Zn at the Σ7 (321)[-111] symmetric tilt grain boundary in bcc Mo, one solute atom per 0.93 nm² by PBEsol (remark: the same calculation in r2SCAN missed its lab check) → segregation energy from a substitutional site in bulk Mo (negative if bound) (most stable site) -0.63 eV
the gas-phase dissociative electron attachment e⁻ + SiF4(py) → SiF3(py) + F⁻, py: pyridine by PBE0-D3(BJ)//ωB97X-D3(BJ) (remark: not checked against measurements) → thermochemical threshold energy at 0 K 2.23 eV
Si(100)-2×1 with the dangling bond of every dimer atom saturated by one F, etch step (*Si)2SiF2 + HCl(g) → (*Si)SiClF2 + *SiH (HCl breaking the Si-Si back bond; once the site has reacted with 1 F2), lateral cell size: 1.18 nm² by HSE06-D3(BJ)//r2SCAN+rVV10 (remark: r2SCAN+rVV10 missed its lab check on barriers) → activation barrier (from the adsorbed state) 1.84 eV, transition-state energy (relative to the separated reactants) 1.65 eV, reverse barrier 2.32 eV, overall barrier (largest rise from any state to a later one) 1.84 eV
wurtzite aluminum nitride, defect pair of an aluminum vacancy and interstitial hydrogen, charge +1, spin 3/2, about Cs symmetry, nucleus: Al with 4 N at 1.87 to 1.88 Å, 1.88 Å from the atom with the most spin, mean of 2 alike, the lower in isotropic coupling's size of 2 such by r2SCAN on HSE06 geometries (remark: a state with opposed spins is lower; the ground state is unsure; the sign means little, as η is near 1) → quadrupole coupling eQVzz/h of ²⁷Al -3.00 MHz
clean W(110), ordered monolayer of the thiol C4H10S (R-SH → RS* + ½ H2, R = butyl) by BEEF-vdW on rev-vdW-DF2 geometries (remark: not checked against measurements; a small difference, which magnifies errors) → reaction energy per added molecule (on going from 3.54 to 4.04 per nm², negative if favourable) -2.4 eV, reaction energy per added molecule (on going from 4.04 to 4.72 per nm², negative if favourable) -2.0 eV
wurtzite zinc oxide, nickel-on-zinc substitution, charge +1, spin 3/2, about C3v symmetry, nucleus: Zn with 4 O at 1.96 to 2.03 Å, 3.22 Å from the atom with the most spin, mean of 3 alike by PBEsol on HSE06 geometries → quadrupole coupling eQVzz/h of ⁶⁷Zn 10.1 MHz, net spin on the atom (in its Voronoi cell) 0.009 electrons
gaseous AsF2⁻, singlet, anion of: arsenic difluoride by B2GP-PLYP-D3(BJ)//ωB97X-D3(BJ) → electronic energy of the triplet relative to the singlet 0.28 eV
NiAl (Pm-3m), Mg migration by the vacancy mechanism, on Al's site, paired with a vacancy of Al by optB86b-vdW on r2SCAN geometries (remark: not checked against measurements; an upper bound; activation energies built on it missed their lab check) → migration barrier (in all three dimensions) 1.87 eV, top of the highest hop in which the guest moves (above the lowest guest-vacancy pair) 1.52 eV
gas-phase dissociation SnCpCl3⁻ → SnCpCl2⁻ (rearranged) + Cl by ωB97M-V//ωB97X-D3(BJ) (remark: not checked against measurements) → dissociation energy at 0 K 1.91 eV
ceria (CeO2), nitrogen-on-oxygen substitution, dopant-favourable growth limit, (Δμ_N, Δμ_O) = (-1.03, -3.28) eV with respect to the elements by r2SCAN with HSE06 band edges (remark: an unsure finite-size correction; not checked against measurements) → formation energy with Fermi level at valence band top (charge +5) -4.81 eV
pristine amorphous Al2O3 surface, reaction Al(acnac)3* + 3 H* (on O) → Al vacancy holding 3 H + Al(acnac)3(g) (acnac = 4-iminopent-2-en-2-olate) at a top Al atom (originally bonded to 3 O), in-plane supercell area: 1.11 nm2 by HSE06-D3(BJ)//r2SCAN+rVV10 (remark: not checked against measurements; a state may be metastable; crowded by its periodic images; one patch of a glass that a learned potential made) → desorption energy of the etch product 2.84 eV
dried amorphous SiO2 surface with strained, exposed Si and a free OH density of 1.4 nm⁻², surface Si atom (bonded to 3 O, and to C of the adsorbate; 1.4 Å below the adsorbate-free surface's top heavy atom) beside reacted HfCp2Me2 (split into C11H13Hf (on O) and CH3 (on Si)), 0.69 nm⁻² coverage by PBEsol ΔSCF on r2SCAN+rVV10 geometries (remark: its lab check passed, but had no case like this; one small patch, and a learned potential made the glass; the surface is metastable, as it has a lower form; other products may be lower) → core-level Si 2p3/2 binding energy (from the vacuum level of the adsorbate-free surface, calibrated to one measured line) 108.25 eV, core-level Si 2p3/2 binding-energy shift (relative to the substrate's own line) -0.32 eV
low-density amorphous InGaZnO4 (4.75 g/cm³), O atom (of a hydroxyl; neighbours Zn at 1.94 Å (which has 4 O), Zn at 2.13 Å (3 O), In at 2.17 Å (6 O); H at 0.972 Å; 0.97 Å from the defect) at interstitial H (charge -1; as a hydroxyl; nearest metals Zn at 2.4 Å, In at 2.5 Å, Zn at 2.5 Å, Zn at 2.9 Å and Ga at 3.1 Å) by LAK ΔSCF on r2SCAN geometries (remark: a learned potential made the glass; metals trap two of the electrons, and in HSE06 such forms are almost never as stable as charge +1; without the cell's charged background, about 0.2 eV higher per unit of positive charge) → core-level O 1s binding-energy shift (relative to its element's mean in the defect-free film) 2.19 eV
[PbF(OH)(H2O)2]⁰(aq), seesaw-shaped, spin multiplicity 1 by B3LYP-D4/C-PCM with no outer waters → O-H bond length of the most positive H 0.971 Å, zero-point energy 154.3 kJ/mol, coordination number of Pb 4
a 5-atom Pt cluster on monolayer h-BN, lowest form found, unreacted with the surface by r2SCAN+rVV10 (remark: this method missed its lab check) → binding energy per atom against isolated adatoms (positive if bound) 1.86 eV, energy to detach one atom as an isolated adatom 2.35 eV, energy per atom relative to the bulk metal 2.55 eV, binding energy per atom against free atoms (positive if bound) 3.56 eV, energy to split into adsorbed clusters of 3 and 2 atoms 3.36 eV
cyclo[CH2CH2CH2CH2CH2CH2CHCH](ads) on Ir(111) by r2SCAN+rVV10//rev-vdW-DF2 (remark: the same calculation in rev-vdW-DF2 missed its lab check) → adsorption energy (negative if bound) -2.03 eV, formation energy (against CH4(g) and H2(g)) 5.70 eV